Computed values

compound	space group	case	method	result
(112̄0)-oriented rhombohedral Pb₂SnCd₂S₅ surface	R3m, No. 160	6.0 Å slab	DFT (LDA)	E_vac − E_VBM 4.90 eV
spinel magnesium indium oxide	-	-	AM05	bulk modulus B0 130 GPa